Crystal; Symmetry; Method; E_f [eV/atom]
Cd2AgSn; F-43m; PET-OMAD-S (machine-learned potential); 0.1
ordered Hf0.5Ti0.5RuO4; Cmm2; DFT-PBEsol; -2.2
ordered Ba0.5Sr0.5CuSF; P4mm; BEEF-vdW; -2.2
Pb5Hg2S6Se; Imm2; DFT-r2SCAN; -0.4